First-principles data

Crystal & Space group & System & Functional & Remark & Result \\
\hline
barium hafnium niobium oxide Ba2HfNbO6 & P4/mmm & neutral oxygen vacancy defect (VO) (next to 1 Hf and 1 Nb), supercell size: 30 atoms & PBEsol & - & N(E) within ~0.4 eV of E$_F$ 0.263 states/eV per atom \\
Si$_2$CGe (11$\bar{2}$0) & R3m & 6.9 Å thick layer & PBEsol & doubtful: it includes the strain energy of another functional's geometry & specific surface energy 0.74 J m⁻² \\
Sn3Si4 & Cm & neutral Si vacancy (site 8 of 8), 42-atom cell, Si-rich & PBEsol & - & ΔE$_f$ -0.71 eV \\
molybdenum monoarsenide (MoAs) & P6$_3$/mmc & V$_{\mathrm{Mo}}$ (q = 0) defect (site 2 of 2), 32-atom cell, Mo-rich growth conditions & r²SCAN & - & ΔE$_f$ 0.12 eV \\